Computed values

| Formula | System | Theory | Remark | Result |
|---|---|---|---|---|
| gaseous SiH2(NHtBu)2 | name: bis(tert-butylamino)silane (BTBAS) | binary-encounter-Bethe (BEB) theory on Hartree-Fock orbitals with an ωB97M-V threshold | this method missed its lab check | maximum total ionisation cross section by electron impact 28.9 Å² |
| gaseous Mo(NtBu)(NH2) | name: amido(tert-butylimido)molybdenum | binary-encounter-Bethe (BEB) theory on G0W0 levels//ωB97X-D3(BJ) | not checked against measurements | maximum total ionisation cross section by electron impact 23.5 Å²; incident electron energy at maximum ionization cross section 70 eV |
| gaseous SbO2 | name: antimony dioxide | binary-encounter-Bethe (BEB) theory on Hartree-Fock orbitals with an ωB97M-V threshold | this method missed its lab check | maximum total ionisation cross section by electron impact 7.07 Å² |
| gaseous SiF4(thf) | name: tetrafluoro(tetrahydrofuran)silicon | binary-encounter-Bethe (BEB) theory on Hartree-Fock orbitals with an ωB97M-V threshold | this method missed its lab check | maximum total ionisation cross section by electron impact 16.0 Å² |
| gaseous Ta(SH)5 | name: pentakis(sulfanyl)tantalum | binary-encounter-Bethe (BEB) theory on G0W0 levels//ωB97X-D3(BJ) | not checked against measurements | maximum total ionisation cross section by electron impact 26.6 Å²; incident electron energy at maximum ionization cross section 60 eV |
| gaseous AlMe2(GeH3) | name: (germyl)dimethylaluminium | binary-encounter-Bethe (BEB) theory on G0W0 levels//ωB97X-D3(BJ) | this method missed its lab check | maximum total ionisation cross section by electron impact 15.1 Å² |
| gaseous Mo(EtCp)2H2 | name: bis(ethylcyclopentadienyl)dihydridomolybdenum | binary-encounter-Bethe (BEB) theory on G0W0 levels//ωB97X-D3(BJ) | not checked against measurements | maximum total ionisation cross section by electron impact 44.8 Å²; incident electron energy at maximum ionization cross section 68 eV |
| gaseous NbF4(NHMe) | name: tetrafluoro(methylamido)niobium | binary-encounter-Bethe (BEB) theory on G0W0 levels//ωB97X-D3(BJ) | not checked against measurements | maximum total ionisation cross section by electron impact 13.8 Å²; incident electron energy at maximum ionization cross section 100 eV |